Simulation summary

- V2Hf3N5 (R-3m), ε_[0001] = +3%, uniaxial: GGA-PBE (remark: doubtful) electronic density of states near the Fermi level (within about 0.2 eV) 0.580 states/eV per atom, highest spin moment of any atom 0.000 μB
- Lu3NiGa5 (P-62m), +1% uniaxial strain along [0001]: MS2 electronic density of states near the Fermi level (within about 0.2 eV) 0.239 states/eV per atom, E_strained − E_unstrained 0.779 meV/atom, applied uniaxial stress (σ > 0 for tension) 1.914 GPa